Calculated properties

formula; system; theory; remark; lower bound on the orders of magnitude by which uptake is faster on Mo(110) than on SiO2 at 150 °C; lower bound on the orders of magnitude by which uptake is faster on Mo(110) than on SiO2 at 250 °C; lower bound on the orders of magnitude by which uptake is faster on Mo(110) than on SiO2 at 350 °C; upper end of the range of log10(rate on Mo(110) / rate on SiO2) for uptake at 150 °C; upper end of the range of log10(rate on Mo(110) / rate on SiO2) for uptake at 250 °C; upper end of the range of log10(rate on Mo(110) / rate on SiO2) for uptake at 350 °C
bare Mo(110) surface relative to amorphous SiO2 with 4.1 OH nm⁻²; "initial uptake of bis(ethylbenzene)molybdenum after the inhibitor acetylacetone (enol) (100 Pa; a full layer wherever it stays), precursor pressure of 10 Pa"; transition-state theory on rev-vdW-DF2//r2SCAN+rVV10 (no better than guessing on published processes); "this method missed its lab check on sticking probabilities; first steps on ideal surfaces, not a film's selectivity; one patch of a glass that a learned potential made; the limits are for a further step that takes 1 s or no time; the slab has a lower form; this approach missed its lab check on selectivity; uptake on Mo(110) is rough; uptake on SiO2 is rough"; -15.9; -12.3; -9.8; -13.6; -7.7; -3.8